Calculated properties

compound	space group	system	functional	remark	result
Al₂As₂Ba	R-3m	-	PET-OMat-S (machine-learned potential)	-	E_f -0.6 eV atom⁻¹
GaIn₂P₃	I-4m2	at 8 GPa	GGA-PBEsol	-	V/N 21 A^3/atom
BeCu2SnTe4	I-4	-	SCAN+rVV10	-	V/N 26 A^3/atom
TiTeSe2S2	P-1	-	rev-vdW-DF2	-	electronic DOS in a window of about ±0.4 eV centered on the Fermi energy 0.304 states/eV per atom
Ba3FeBi2O9	P-3m1	+2.25% shear strain between [11-20] and [1-100]	HSE	-	theoretical electronic band gap 0.0 eV
Sr2AgSi	Amm2	-	rev-vdW-DF2	-	E_f -0.3 eV atom⁻¹
CdMg₂O₄Zn	P-4m2	-0.5% uniaxial strain along [001]	optPBE-vdW	-	V/N 13 A^3/atom
BNaO₄Ti	I-4	-	HSE	-	lowest optical phonon frequency at Γ (imaginary shown as negative) 123.2 1/cm
CdMnSn	P4/nmm	-	HISS	not the ground state	theoretical electronic band gap 0.0 eV
Al₂Co₅La	I4/mmm	-	optB88-vdW	doubtful: it includes the strain energy of another functional's geometry	E_f -0.1 eV atom⁻¹
C₄HfSiTi₂	P3m1	+0.8% biaxial strain in the (0001) plane	r²SCAN+D3(BJ)-ATM	doubtful	mean electronic dielectric constant ε_∞ 14.22; polarization-averaged long-wavelength refractive index 3.771
BaCu₂S₃SeSn	P1	-	PBEsol+D3(BJ)	-	m_h* (harmonic average over directions) 1.453 m_e